First-principles data

* Si3GeSn2 [P3m1, #156]: r²SCAN lowest optical phonon frequency at Γ (imaginary shown as negative) 54.13 cm-1